Computed values

monoclinic HfO₂ (space group P2₁/c), titanium substituting for hafnium adjacent to sulfur substituting for oxygen, ground-state structure at each charge state q; DD-r2SCAN (remark: not checked against measurements); charge-state -2 relaxation volume, Fermi level pinned to the valence band edge 6.2 Å³; charge-state -2 relaxation volume, Fermi level pinned to the conduction band edge 3.7 Å³